DFT results

* Ni(H<sub>2</sub>PO<sub>4</sub>)(H<sub>2</sub>O)<sub>5</sub>⁺ (aq), octahedral, triplet, ligand bound by 1 phosphoryl O, protonated at phosphoryl O ×2; ligand, in any protonation state: phosphate: B3LYP-D4/C-PCM with 12 explicit outer waters average Ni–O(phosphoryl) bond length 2.086 Å, mean nickel–oxygen distance for inner-sphere water ligands 2.108 Å, number of hydrogen bonds donated to outer-sphere water molecules 10, n<sub>HB</sub> accepted from outer-shell waters 7